Simulation summary

At the HSE06 level, phosphorus replacing oxygen (P<sub>O</sub>) in β-Ga<sub>2</sub>O<sub>3</sub> [C2/m] (charge 0, spin 1/2, on the O site with 3 Ga at a mean 1.91 Å, about Cs symmetry, nucleus: Ga with 6 O at 1.94 to 2.08 Å, 4.51 Å from the atom with the most spin, mean of 2 alike) (remark: this charge is never the stable one; the isotropic part lacks core polarization) shows a ⁶⁹Ga isotropic hyperfine coupling of 18.2 MHz and an anisotropic part (A∥ − a<sub>iso</sub>)/2 of the ⁶⁹Ga hyperfine interaction of 1.83 MHz.

At the PBEsol level, Ru<sub>i</sub> migration in monoclinic HfO<sub>2</sub> [P2<sub>1</sub>/c] (path: the lowest for long-range travel within one plane, charge +1) (remark: not checked against measurements) shows a barrier height for migration of 3.13 eV and a pressure derivative of the migration barrier, dE_m/dP of 14.6 Å^3.

At the r2SCAN+rVV10 level, one NO molecule in organosilicate glass (SiCOH) with two methyl groups to three Si (modelled as Si27C18O45H54) (at one cell's bottleneck, centred 1.71 Å from the nearest atom of the undisturbed glass, closest contact O to H 2.52 Å) (remark: not checked against measurements; the glass is a bond-switching model; the search can miss sites where the gas takes an electron or reacts; what the saddle joins is unconfirmed; the top is approximate, as no saddle converged) shows an energy barrier for permeation from the gas phase to the highest saddle point on the most favourable path through the glass of 0.05 eV, an activation energy for diffusion, from the most stable site to the top of the easiest path through the glass of 0.36 eV and a zero-point contribution to the permeation barrier of 0.03 eV.

At the r2SCAN on r2SCAN+rVV10 geometries level, reacted HNMe2 (turned into C2H8N (with H from the slab, with no bond to the surface)) on a-SiO<sub>2</sub> functionalized with OH at 4.1 groups/nm² (coverage 0.69 × 10¹⁴ cm⁻²) (remark: one small patch, and a learned potential made the glass; the surface is metastable, as it has a lower form; other products may be lower) shows a change in the vacuum energy level from the adsorbate-free to the adsorbate-covered surface of -0.49 eV.

At the r2SCAN+rVV10 level, one Xe atom in Si<sub>36</sub>N<sub>22</sub>C<sub>28</sub>H<sub>54</sub> model of a-SiCN:H at 39 at% H (guest in the most stable position of one cell, its centre 2.69 Å from the nearest atom of the empty glass, nearest guest–host pair Xe–H at 2.78 Å) (remark: not checked against measurements; the glass is a bond-switching model) shows an energy of solution from the gas phase (negative if energetically favourable) of -0.23 eV and a zero-point correction to the dissolution energy of 0.01 eV.

According to r2SCAN-D4/SMD//B3LYP-D4 with 12 explicit outer waters, the aqueous equilibrium [Cu(H2O)4]⁺ + C10H12N2O8⁴⁻ ⇌ [Cu(C10H12N2O8)(H2O)]³⁻ + 3 H2O (ligand, in any protonation state: ethylenediaminetetraacetate) (remark: the same calculation in ωB97M-V/SMD missed its lab check; the method's mean absolute error on like measurements is 1.9 log units) has a lg K for complex formation at 25 °C of 20.4.

According to transition-state theory on r2SCAN+rVV10, the reaction O-H* + MoOCl4 → O-MoOCl3* + HCl at a full inhibitor layer of acetic acid (bound by AcOH + OH* → C2H3O2* + H2O; 5.4 per nm²), less one molecule per cell, on amorphous Al<sub>2</sub>O<sub>3</sub> with 7.2 OH per 100 Å² of surface (1.11 nm² slab cell, gas phase at 10 Pa) (remark: not checked against measurements; a surface atom is drawn up, over an unknown barrier; an unconfirmed saddle; one patch of a glass that a learned potential made; the reference layer relaxed to a lower form; the slab has a lower form; with estimated vibrations) has a log10 of the net rate per site in s⁻¹ at 250 °C, ignoring competing reactions of -6.5, a log10 of the net rate per site in s⁻¹ at 400 °C, ignoring competing reactions of -5.0 and a log10 of the net rate per site in s⁻¹ at 550 °C, ignoring competing reactions of -4.0.

According to r2SCAN+rVV10, the reaction SiH2Cl* → SiH2* + Cl* (decomposition of an adsorbed fragment; the group's Cl moves to a surface Si atom that is three or more bonds from its site, and its Si atom bonds to a surface Si atom that is two bonds from its site) at the two atoms of one dimer (Si-SiH2Cl and Si-Cl) on otherwise clean Si(001)-2×1 with one P atom occupying the closest equivalent top site that is not bonded to the site (surface supercell of 2.36 nm²) has a zero-point-energy correction to the energy barrier from the initial state of the path of -0.02 eV.

At the ωB97M-V//ωB97X-D3(BJ) level, the gas-phase dissociation PH2(SiMe3)⁺ → PH(SiMe3) + H⁺ (remark: not checked against measurements) shows a dissociation energy D_0 of 8.66 eV.

At the r2SCAN level, an O atom (bonded to 1 In, 1 Ga and 2 Zn; 3.83 Å from the defect) at an O vacancy holding one H (charge -1; as H on metal; the missing O was bonded to 2 In, 1 Ga and 1 Zn; nearest metals In at 1.3 Å, In at 2.1 Å, Ga at 2.3 Å, Zn at 2.7 Å and Ga at 3.4 Å) in amorphous InGaZnO<sub>4</sub> cooled from the melt at 3 K/ps (remark: not checked against measurements; a learned potential made the glass; metals trap two of the electrons, and in HSE06 such forms are almost never as stable as charge +1; without the cell's charged background, about 0.2 eV higher per unit of positive charge; with the core hole its sign may differ) shows an O 1s binding energy shift in the initial-state approximation, relative to the O mean in the pristine film of 0.38 eV and an initial-state contribution to the O 1s binding energy shift, referenced to the same atom with no defect present of 0.09 eV.

According to HSE06 (partly with r2SCAN force constants) + T-matrix and Boltzmann transport, phosphorus replacing oxygen (P<sub>O</sub>) in wurtzite BeO (-1 charge state, excluding phonon scattering by free carriers, isotropic average) (remark: the same calculation in r2SCAN missed its lab check on dopants that give free carriers; the defect's scattering is probably a little low; the change in the bonds probably reaches beyond the atoms calculated) has a threshold defect concentration (10% decrease in lattice thermal conductivity κ<sub>lat</sub>, 300 K) of 7.2e+18 cm⁻³ and a threshold defect concentration (50% decrease in lattice thermal conductivity κ<sub>lat</sub>, 300 K) of 9e+19 cm⁻³.

At the transition-state theory on HSE06-D3(BJ)//r2SCAN+rVV10 level, the etch step CF4(g) → CF3 (on 1 O) + F (on 2 Zn) (CF4 breaking its C-F bond) on bare wurtzite ZnO(10-10) (1.34 nm² cell) (remark: not checked against measurements) shows a log10 reaction rate (s⁻¹ per free site, from gas, 1 Torr, 25 °C) of -36.7, a log10 reaction rate (s⁻¹ per free site, from gas, 1 Torr, 250 °C) of -20.0, a log10 reaction rate (s⁻¹ per free site, from gas, 1 Torr, 600 °C) of -10.9, a log₁₀ of the surface reaction rate constant k (s⁻¹) from the adsorbed state at 25 °C of -29.9 and a log₁₀ of the surface reaction rate constant k (s⁻¹) from the adsorbed state at 250 °C of -11.9.

According to r2SCAN, amorphous In-Zn-O (In:Zn = 1:1) (remark: a learned potential made the glass) has an ε<sub>∞</sub> of 4.53 and a density of 6.32 g/cm³.

According to r2SCAN-D4//PBE0-D3(BJ), the gas-phase reaction AlMe2(vinyl) → AlHMe2 + C2H2 (remark: not checked against measurements; the saddle lies below the separated products) has a one-step enthalpy of the transition state relative to the reactants at 298 K of 179.9 kJ/mol.

According to r2SCAN-D4//ωB97X-D3(BJ), the Ru(OH)<sub>2</sub> + O⁺ + 2e⁻ channel in the electron ionization of gas-phase RuO(OH)<sub>2</sub> (remark: not checked against measurements; a ground state's spin is unsure) has a thermochemical reaction threshold ΔE(0 K) of 18.84 eV.

At the PBEsol ΔSCF on HSE06 geometries level, a Hf atom (bonded to 5 O at 2.01 to 2.35 Å and 2 As at 2.80 to 2.96 Å; 1.1 Å into the amorphous HfO2 from the interface) in a stack of HfO<sub>2</sub>/GaAs(110) stack (remark: atoms' shifts narrowly missed their lab check; one small model of the interface; the frozen core made Hf's shifts 21% too large in test molecules) shows a ΔE<sub>B</sub>(Hf 4f) referenced to the average line position inside the a-HfO<sub>2</sub> layer of -0.44 eV, a Hf 4f binding-energy shift in the initial-state approximation, referenced to the mean line inside the amorphous HfO<sub>2</sub> layer of 0.17 eV and a ΔBE(Hf 4f) from final-state screening (vs. a-HfO<sub>2</sub> interior average) of -0.61 eV.

According to r2SCAN ΔSCF on r2SCAN+rVV10 geometries, a C atom (in C8H10O2Ru; bonded to 3 H and C; one of 2 alike) of the adsorbed product of the step Ru(dmbd)(CO)3 → Ru(dmbd)(CO)2* + CO* (dmbd = 2,3-dimethylbutadiene) on bare Rh(111) (coverage 1.01 per nm²) (remark: not checked against measurements; the product may have lower forms; a charge-transfer final state, so the main line may lie higher) has a core-level C 1s binding-energy shift (relative to C bonded to 3 H and C in gaseous Ru(dmbd)(CO)3, after adding the adsorbate-free surface's work function) of -1.47 eV and a final-state (screening) part of the C 1s shift (relative to C bonded to 3 H and C in gaseous Ru(dmbd)(CO)3, after adding the adsorbate-free surface's work function) of -1.54 eV.

According to ωB97M-V//ωB97X-D3(BJ), gaseous Hf(NCO)4 (name: tetrakis(isocyanato)hafnium) has an energy change on structural relaxation of the cation after vertical ionization of -0.39 eV and an anion relaxation energy (E<sub>relaxed</sub> − E<sub>neutral</sub> geometry) of -0.61 eV.

According to ωB97M-V//ωB97X-D3(BJ), gaseous ZrMeF2⁺ (cation of: difluoro(methyl)zirconium) has a 2S+1 (ground state) of 1.

At the HSE06 on r2SCAN+rVV10 geometries level, monoclinic (P21/c) ZrO<sub>2</sub> where La and Y occupy 6.25% and 6.25% of the cation sites and compensating vacancies occupy 3.12% of the O sites (0 GPa, Zr<sub>28</sub>La<sub>2</sub>Y<sub>2</sub>O<sub>62</sub> quasirandom supercell, single configuration) (remark: not checked against measurements) shows a calculated band gap (counting any defect levels) of 5.33 eV.

At the LDA level, P21/c HfO<sub>2</sub> with 6.25% of the cations replaced by Ce (epitaxially strained to the (001) plane of the polar phase at 0% biaxial strain, in its own lowest-energy orientation, single Hf<sub>30</sub>Ce<sub>2</sub>O<sub>64</sub> SQS) (remark: not checked against measurements) shows a ΔE relative to the polar Pca2_1 film of -27.6 meV per formula unit.

According to rev-vdW-DF2, IrH(PF3)4 adsorbed on Si-terminated IrSi(011) (axes b < a < c) precovered with 5.1 Cl per nm² (A = 1.57 nm²) has a r<sub>max</sub>(Ir–P), adsorbate-internal bonds of 2.25 Å, a r<sub>max</sub>(F–P), adsorbate-internal bonds of 1.58 Å and a length of the Ir–H bond in the adsorbed state of 1.64 Å.

According to r2SCAN+rVV10, wurtzite Al<sub>0.75</sub>Sc<sub>0.25</sub>N:Zr with 12.5% cation-site substitution and 4.17% of cation sites vacant for charge compensation (no applied stress, one quasirandom Al<sub>28</sub>Sc<sub>12</sub>Zr<sub>6</sub>N<sub>48</sub> supercell, single-domain homogeneous reversal by way of the h-BN-type structure) has a saddle-point volume per cation site of 22.70 Å^3, a saddle-point c/a ratio of 1.288 and a calculated band gap (at the transition state) of 2.15 eV.

According to r2SCAN+rVV10, the reaction N-H* + MoCl5 → N-MoCl4* + HCl at a full inhibitor layer of 2,2,6,6-tetramethyl-3,5-heptanedione (enol) (bound by Hthd + NH2* → C11H19O2* + NH3; 1.7 per nm²), less one molecule per cell, on a-Si<sub>3</sub>N<sub>4</sub> with 4.3 NH<sub>2</sub>/nm² and 4.3 NH/nm² (supercell area of 1.16 nm²) (remark: not checked against measurements; an unconfirmed saddle; its edge-sharing tetrahedra may be unusually reactive; one patch of a glass that a learned potential made; the reference layer relaxed to a lower form; the slab has a lower form) has an E<sub>TS</sub> relative to the separated reactants of -1.04 eV and a transition-state energy difference between the inhibited and uninhibited surfaces (inhibited − uninhibited, each at its best site) of -0.04 eV.